Computed values

r²SCAN predicts that an In atom (bonded to 5 O; 3.85 Å from the defect) at an O vacancy holding two H (charge +2; as one H on metal and a hydroxyl; the missing O was bonded to 1 In and 2 Zn; nearest metals Zn at 1.7 Å, In at 2.1 Å, Zn at 2.5 Å, In at 3.4 Å and In at 3.5 Å) in amorphous InZnO_x (In/Zn = 2/1) (remark: such values missed their lab check, which had only other elements; a learned potential made the glass) has a nuclear quadrupole interaction constant C_Q(¹¹⁵In) of -194 MHz and an electric field gradient asymmetry parameter of 0.50.
HSE06 on r2SCAN geometries predicts that an In atom (bonded to 5 O at 2.03 to 2.22 Å) in a-In–Ga–Zn–O with cation ratio In:Ga:Zn = 10:1:1 (defect-free, melt-quenched sample 5) (remark: such values missed their lab check, which had only other elements; a learned potential made the glass) has a nuclear quadrupole interaction constant C_Q(¹¹⁵In) of 211 MHz.